We ran rev-vdW-DF2 on PbClI (space group P4/nmm, No. 129) and found that its Voigt–Reuss–Hill shear modulus is 9.69 GPa, its aggregate Young's modulus Y (VRH) is 26.69 GPa and its polycrystalline Poisson's ratio ν (Hill average) is 0.377.
When IrCo3Ni4Ge4 (space group P3m1, No. 156) is calculated with MACE-MPA-0 (machine-learned potential), the wavenumber of the lowest-lying optical phonon at the Brillouin zone centre (negative if imaginary) is 45.82 1/cm.